First-principles data

With transition-state theory with Eckart tunneling on PW6B95-D3(BJ)//ωB97X-D3(BJ), we obtain for the gas-phase reaction RuOF4 + H2O2 → RuO(OOH)F3 + HF (remark: the same calculation in ωB97M-V missed its lab check on rates) a log10 of the rate constant in cm³ molecule⁻¹ s⁻¹ (100 °C, high-pressure limit) of -15.3, a log10 of the rate constant in cm³ molecule⁻¹ s⁻¹ (200 °C, high-pressure limit) of -15.1, a log10 of the rate constant in cm³ molecule⁻¹ s⁻¹ (300 °C, high-pressure limit) of -14.9 and a log10 of the rate constant in cm³ molecule⁻¹ s⁻¹ (400 °C, high-pressure limit) of -14.7.
Calculations on the reaction H* + H* → H2(g) (recombinative desorption) at neighbouring atoms of two dimers in one row (Ge-H and Ge-H) on H-terminated Ge(001)-(2×1) under −1.5% in-plane strain (surface supercell of 2.48 nm²) with transition-state theory on rev-vdW-DF2//r2SCAN+rVV10 (remark: r2SCAN+rVV10 missed its lab check on barriers) yield a log10 of the rate constant of crossing the barrier in s⁻¹ (300 °C) of 3.3, a log10 of the rate constant of crossing the barrier in s⁻¹ (400 °C) of 5.0 and a log10 of the rate constant of crossing the barrier in s⁻¹ (500 °C) of 6.2.
Calculations on one additional Ni atom in an amorphous borosilicate network with four B atoms per 15 Si atoms (+1 charge state, average over supercells) with r²SCAN (remark: not checked against measurements; the glass is a bond-switching model) yield a barrier to migrate 10 Å from its lowest site of 0.76 eV.
With optB86b-vdW, we obtain for a bilayer of ZrSSe (S-Zr-Se from the bottom) on ZrSe2 in AbC BaC stacking (sites lettered from the bottom, anions in capitals, strained to a common lattice) (remark: not checked against measurements; sensitive to the choice of valence shells) an energy relative to AbC AcB stacking of -0.57 meV per unit cell and an interlayer spacing between the facing atomic planes of 3.046 Å.
Calculations on the gas-phase reaction Sn(CH3)4 + CH3SH → Sn(CH3S)(CH3)3 + CH4 with ωB97X-D3(BJ) yield a Sn-S distance (new bond in the first product) of 2.39 Å, a Sn-S Mayer bond order (new bond in the first product) of 0.97, a Hirshfeld charge on the Sn in the first product of 0.49 e, a H-C distance (new bond in the second product) of 1.10 Å and a H-C Mayer bond order (new bond in the second product) of 1.00.
Calculations on antisite mixing between the sublattices of trinickel aluminide (Ni3Al) (Pm-3m) (LRO parameter η = 0.90 (η = 1 perfectly ordered, η = 0 random), spins initialized parallel) with GGA-PBEsol (remark: any ferromagnetism of this host is weak, and may not be real) yield a density of states at the Fermi level of 0.95 states/(eV atom) and an energy above the perfect crystal of 0.021 eV/atom.
Calculations on Y on Al's site next to a vacancy of Al in alpha-Al2O3 (R-3c) (charge 0, spin 1/2, about C1 symmetry, nucleus: O with 4 Al at 1.84 to 2.01 Å, 2.51 Å from the atom with the most spin) with PBEsol on HSE06 geometries (remark: a lower, rearranged state exists) yield an isotropic ¹⁷O hyperfine coupling a of -9.03 MHz, an axial ¹⁷O hyperfine coupling b (A∥ = a + 2b) of -18.2 MHz, a quadrupole coupling eQVzz/h of ¹⁷O of 0.86 MHz and a net spin on the atom (in its Voronoi cell) of 0.111 electrons.
Calculations on a surface Ta atom (bonded to 5 N, and to Cl of the adsorbate; 0.7 Å below the adsorbate-free surface's top heavy atom) beside reacted MoOCl4 (split into Cl4Mo (on N and Ta) and O (on Ta)) on bare cubic TaN(100), distorted (coverage 0.65 per nm²) with PBEsol ΔSCF on r2SCAN+rVV10 geometries (remark: its lab check passed, but had no case like this; the thin slab distorts; the surface is metastable, as it has a lower form; the slab is probably too thin, so it may be 0.4 eV off; other products may be lower) yield a core-level Ta 4f7/2 binding-energy shift (relative to the substrate's own line) of -0.06 eV.
Calculations on Ir_{Hf} in m-hafnium oxide (charge +2, spin 3/2, about C1 symmetry, nucleus: O with 1 Ir at 1.88 Å and 2 Hf at 2.29 to 2.33 Å, 1.88 Å from the atom with the most spin) with PBEsol on HSE06 geometries (remark: the ground state is unsure) yield an isotropic ¹⁷O hyperfine coupling a of -4.40 MHz, an axial ¹⁷O hyperfine coupling b (A∥ = a + 2b) of -8.64 MHz, a quadrupole coupling eQVzz/h of ¹⁷O of -4.77 MHz and a net spin on the atom (in its Voronoi cell) of 0.352 electrons.
With PBEsol on HSE06 geometries, we obtain for the Sc_{Al}–V_{N} center in 2H-aluminum nitride (charge 0, spin 1/2, about Cs symmetry, nucleus: N with 4 Al at 1.89 to 1.92 Å, 3.58 Å from the atom with the most spin, mean of 2 alike) an isotropic ¹⁴N hyperfine coupling a of 5.37 MHz, an axial ¹⁴N hyperfine coupling b (A∥ = a + 2b) of 0.61 MHz, a quadrupole coupling eQVzz/h of ¹⁴N of 0.44 MHz and a net spin on the atom (in its Voronoi cell) of 0.014 electrons.
Calculations on the reaction Hf(cyclo[CCHCHCHCH])CpCl* → Hf(cyclo[CCHCHCHCH])(Cp)* + Cl* on Hf/N-terminated HfN(100) with optB88-vdW//rev-vdW-DF2 (remark: this method puts whole depositions too far uphill) yield a reaction energy (each species adsorbed separately) of 0.32 eV.
With ωB97M-V//ωB97X-D3(BJ), we obtain for the oxidative addition reaction RhCl3 + CH4 → RhH(CH3)Cl3 in the gas phase a Eckart tunneling factor at the highest transition state (100 °C, triplet path) of 1, a Eckart tunneling factor at the highest transition state (200 °C, triplet path) of 1, a Eckart tunneling factor at the highest transition state (300 °C, triplet path) of 1 and a Eckart tunneling factor at the highest transition state (400 °C, triplet path) of 1.
Calculations on supported Nb_5 cluster on bare β-phase Si3N4(0001) (lowest-energy structure found, unreacted with the surface) with GGA-PBEsol (remark: the same calculation in r2SCAN+rVV10 missed its lab check; an atom lies within the surface; a cluster reacted with the surface in this method; the surface is metastable, as it has a lower form; the flat form isn't level) yield an energy per atom relative to the bulk metal of 0.31 eV.
With r2SCAN with HSE06 band edges, we obtain for interstitial K in MgAl2O4 spinel (Fd-3m) (remark: a lower state may be missing) a highest stable charge of 1 e and a lowest stable charge of 0.00 e.
With ωB97X-D3(BJ), we obtain for the first-order saddle point along the gas-phase oxidative-addition pathway from IrCl(CO)3 + SiH2Cl2 to IrH(SiHCl2)Cl(CO)3 (singlet reaction channel) a Si-H distance (breaking bond) of 1.54 Å, a Si-H Mayer bond order (breaking bond) of 0.81, a Ir-Si distance (forming bond) of 2.85 Å, a Ir-Si Mayer bond order (forming bond) of 0.14, a Ir-H distance (forming bond) of 1.88 Å and a Ir-H Mayer bond order (forming bond) of 0.14.
With PBEsol on HSE06 geometries, we obtain for F on O's site next to Mg on Hf's site in HfZrO4 (Pc) (polar orthorhombic phase, Hf and Zr in alternate (001) planes, charge 0, spin 1/2, on the O site with 1 Hf and 2 Zr at a mean 2.11 Å, about C1 symmetry, nucleus: Zr with 7 O at 2.01 to 2.27 Å, 2.27 Å from the atom with the most spin) (remark: this charge is never the stable one; the isotropic part is numerically unsure by about 3 MHz; the isotropic part lacks core polarization) an isotropic ⁹¹Zr hyperfine coupling a of 6.99 MHz.
Calculations on Al_{As} in zinc-blende aluminum arsenide (F-43m) (spin-polarized, total moment 0 μB at charge state +4 and 1 μB at charge state +3) with HISS (remark: one charge is never the lowest (negative U); such barriers missed their lab check, and real ones can be far lower) yield a Marcus capture barrier (electron capture at charge +4) of 0.91 eV, a classical capture barrier from the configuration-coordinate curves (hole capture at charge +3) of 0.03 eV and a Marcus capture barrier (hole capture at charge +3) of 0.02 eV.
With r²SCAN, we obtain for interstitial chlorine in amorphous indium gallium zinc oxide (In:Ga:Zn = 5:1:6) (Fermi energy at EC, chemical potential set by ½Cl2) (remark: a learned potential made the glass; not checked against measurements) a standard deviation over sites of the formation energy (charge -1) of 0.34 eV.
Calculations on the band of the symmetric Ru-C stretch of CH bonded to two C and Ru (one mode per cell) at the reacting site before the step O-Ru(C5H5)* + HCOOH → O-Ru(O2CH)* + CpH (earlier: RuCp2 binds at O-H and loses Cp as CpH) on (101)-oriented alpha-cristobalite SiO2 with 4.9 Q3 Si-OH surface sites per nm² (simulation cell of 1.6 nm²) with GGA-PBEsol (remark: such values missed their lab check in r2SCAN+rVV10; less sure, as it couples to atoms that were held) yield a harmonic wavenumber of 439 cm-1.
With HISS, we obtain for a Ge dangling bond backed by two Si and one Ge near the interface of SiO2 on relaxed Si0.5Ge0.5(001) (1.4 Å into the Si0.5Ge0.5 from interface 1, total charge 0, reaction: Ge-F + H2O → Ge-OH + HF) (remark: one path at one site in one model; not checked against measurements) an energy of the initial state relative to the neutral passivated site alone and H2O in the gas of -0.07 eV, an energy of the transition state relative to the neutral passivated site alone and H2O in the gas of 1.07 eV and an energy of the final state relative to the neutral passivated site alone and H2O in the gas of 0.10 eV.
Calculations on an O atom (bonded to 3 Ga and 1 Zn; 2.91 Å from the defect) at an O vacancy holding one H (charge +1; as H on metal; the missing O was bonded to 2 Ga and 1 Zn; nearest metals Ga at 1.7 Å, Zn at 2.0 Å, Ga at 2.5 Å, Zn at 2.9 Å and Ga at 3.1 Å) in amorphous gallium-zinc oxide (2:1 Ga:Zn) with HSE06 on r2SCAN geometries (remark: such values missed their lab check; a learned potential made the glass; includes a lasting rearrangement of the glass) yield a quadrupole coupling C_Q of ¹⁷O of -3.59 MHz.
Calculations on Si-O bond breaking in Si(OH)3-OSi(CH3)3 by water attack in aqueous solution, as a cluster model of a silylated oxide or low-k film (3 additional explicit water molecules, pure water, associative mechanism) with ωB97M-V/SMD//B3LYP-D4 (remark: this method missed its lab check) yield an electronic energy of the reactant complex relative to the separated reactants of -44.7 kJ/mol, an electronic energy of the first transition state relative to the separated reactants (Si-O forms and 2 H transfers) of 33.3 kJ/mol, an electronic energy of the first intermediate relative to the separated reactants (adduct) of 28.4 kJ/mol, an electronic energy of the second transition state relative to the separated reactants (H transfer) of 31.7 kJ/mol, an electronic energy of the second intermediate relative to the separated reactants (adduct) of 13.3 kJ/mol and an electronic energy of the third transition state relative to the separated reactants (Si-O breaks) of 14.9 kJ/mol.
With optB88-vdW//rev-vdW-DF2, we obtain for Al(CH3CH(CH2)CH3)2(iPr-amd) adsorbed on Al/Cu-terminated θ-CuAl2(101) (iPr-amd: N,N'-diisopropylacetamidinate) (remark: the same calculation in rev-vdW-DF2 missed its lab check) an adsorption energy (negative if bound) of -1.38 eV and a formation energy (against Al(s), CH4(g), NH3(g) and H2(g)) of 8.74 eV.
Calculations on interstitial hydrogen in amorphous indium tin zinc oxide (In:Sn:Zn = 4:1:1) (150-atom model no. 6) with HSE (remark: a learned potential made the glass; the activation energy is too high, to judge by measurements on In-Ga-Zn oxides) yield a long-range migration barrier from the deepest site (charge +1) of 1.58 eV.